The reaction O-SiH2(NEt2)* + H → O-SiH2(NEtCHMe)* + H2 (hydrogen abstraction by a radical; following O-H* + SiH2(NEt2)2 → O-SiH2(NEt2)* + HNEt2; the grafted Si is bonded to one O of the surface) on α-cristobalite SiO2(101) surface with 4.9 single silanol groups/nm² (1.63 nm² surface cell) was studied in HSE06-D3(BJ)//r²SCAN+rVV10, where its lowest unoccupied eigenvalue of the final-state slab (E_vac = 0, any gas-phase product removed) equals -1.22 eV.
The etch step (*Si)SiH2(OH) + H2O(g) → *SiH + SiH2(OH)2(g) (H2O breaking the last Si-Si back bond) on H-terminated Si(111) (one H per surface Si atom) (1.15 nm² supercell) was studied in HSE06-D3(BJ)//r²SCAN+rVV10 (remark: its k-points omit Γ, so the gap may be too wide), where its lowest unoccupied orbital energy ε_LUMO of the slab relative to E_vac (post-step, any volatile product removed) equals -3.42 eV.